First-principles data

optB88-vdW//rev-vdW-DF2 predicts that the reaction WOCl4(g) + 3 HCOOH(g) → W(s) + 3 CO2(g) + 4 HCl(g) + H2O(g) (remark: this method missed its lab check, putting depositions too far uphill) has a ΔE<sub>el</sub> for the reaction of 1.61 eV, a ΔG at 200 °C with each gas at 1 bar of -1.17 eV, a ΔG at 300 °C with each gas at 1 bar of -1.67 eV and a ΔG at 400 °C with each gas at 1 bar of -2.18 eV.
rev-vdW-DF2 gives the reaction Zr(N(CH3)2)3Cp(g) + 2 SiH3N(CH3)2(g) → ZrSi2(s) + 5 CH3NCH2(g) + 5/2 C2H4(g) + 3 H2(g) (remark: this method missed its lab check, putting depositions too far uphill) a ΔE<sub>el</sub> for the reaction of 6.59 eV, a ΔG at 200 °C with each gas at 1 bar of 0.86 eV, a ΔG at 300 °C with each gas at 1 bar of -0.19 eV and a ΔG at 400 °C with each gas at 1 bar of -1.25 eV.
rev-vdW-DF2 predicts that the reaction MoCp(CO)2(NO)(g) + 3/2 HCHO(g) → Mo(s) + 3/2 C2H2(g) + HCN(g) + 9/2 CO(g) + 2 H2(g) (remark: this method missed its lab check, putting depositions too far uphill) has a ΔE<sub>el</sub> for the reaction of 7.07 eV, a ΔG at 200 °C with each gas at 1 bar of 1.78 eV, a ΔG at 300 °C with each gas at 1 bar of 0.83 eV and a ΔG at 400 °C with each gas at 1 bar of -0.12 eV.
rev-vdW-DF2 gives the reaction Ir(CH2CHCH2)(CO)3(g) + 1/4 N2H4(g) → Ir(s) + 3/2 C2H2(g) + 3 CO(g) + 3/2 H2(g) + 1/4 N2(g) (remark: this method missed its lab check, putting depositions too far uphill) a ΔE<sub>el</sub> for the reaction of 5.25 eV, a ΔG at 200 °C with each gas at 1 bar of 1.35 eV, a ΔG at 300 °C with each gas at 1 bar of 0.66 eV and a ΔG at 400 °C with each gas at 1 bar of -0.03 eV.
rev-vdW-DF2 predicts that the reaction Ru(cymene)(chd)(g) + 2/3 O3(g) → Ru(s) + cyclo[C(C(CH2)(CH3))CHCHC(CH3)CHCH](g) + C6H6(g) + 2 H2O(g) (chd: 1,3-cyclohexadiene, cymene: p-cymene) (remark: this method missed its lab check, putting depositions too far uphill) has a ΔE<sub>el</sub> for the reaction of -5.28 eV, a ΔG at 200 °C with each gas at 1 bar of -7.24 eV, a ΔG at 300 °C with each gas at 1 bar of -7.63 eV and a ΔG at 400 °C with each gas at 1 bar of -8.02 eV.
RPBE//rev-vdW-DF2 gives the reaction RhCp(CO)2(g) + 1/2 CH3OH(g) → Rh(s) + CpH(g) + 1/2 HCHO(g) + 2 CO(g) (remark: this method missed its lab check, putting depositions too far uphill) a ΔE<sub>el</sub> for the reaction of 1.89 eV, a ΔG at 200 °C with each gas at 1 bar of 0.36 eV, a ΔG at 300 °C with each gas at 1 bar of 0.08 eV and a ΔG at 400 °C with each gas at 1 bar of -0.19 eV.
rev-vdW-DF2 gives the reaction Pt(CH3)2(cod)(g) + 29 H2O2(g) → Pt(s) + 10 CO2(g) + 38 H2O(g) (cod: 1,5-cyclooctadiene) (remark: this method missed its lab check, putting depositions too far uphill) a ΔE<sub>el</sub> for the reaction of -89.86 eV, a ΔG at 200 °C with each gas at 1 bar of -102.26 eV, a ΔG at 300 °C with each gas at 1 bar of -104.71 eV and a ΔG at 400 °C with each gas at 1 bar of -107.09 eV.
RPBE//rev-vdW-DF2 gives the reaction Cu(hfac)(cod)(g) + 3/2 [AlCl3]2(g) + 7/2 H2(g) → CuAl2(s) + Al(hfac)Cl2(g) + cod(g) + 7 HCl(g) (cod: 1,5-cyclooctadiene, hfac: hexafluoroacetylacetonate) (remark: this method missed its lab check, putting depositions too far uphill) a ΔE<sub>el</sub> for the reaction of 5.68 eV, a ΔG at 200 °C with each gas at 1 bar of 3.42 eV, a ΔG at 300 °C with each gas at 1 bar of 2.96 eV and a ΔG at 400 °C with each gas at 1 bar of 2.51 eV.
optB88-vdW//rev-vdW-DF2 predicts that the reaction 3/2 [Al(N(CH3)2)3]2(g) + 2 Ni(CO)4(g) → Ni2Al3(s) + 9 CH3NCH2(g) + 8 CO(g) + 9/2 H2(g) (remark: this method missed its lab check, putting depositions too far uphill) has a ΔE<sub>el</sub> for the reaction of 18.88 eV, a ΔG at 200 °C with each gas at 1 bar of 3.97 eV, a ΔG at 300 °C with each gas at 1 bar of 1.29 eV and a ΔG at 400 °C with each gas at 1 bar of -1.38 eV.